First-principles data

## α-anhydrous cadmium sulfate, -1.5% uniaxial strain parallel to [001]
MACE-MPA-0 (machine-learned potential) results
E_strained − E_unstrained: 0.519 meV per atom
axial stress under uniaxial loading (tensile positive): -0.882 GPa

## Bi4AsO4I (C2/m), +0.75% uniaxial strain parallel to [100]
SevenNet-l3i5 (machine-learned potential) results
E_strained − E_unstrained: 0.222 meV per atom
axial stress under uniaxial loading (tensile positive): 0.443 GPa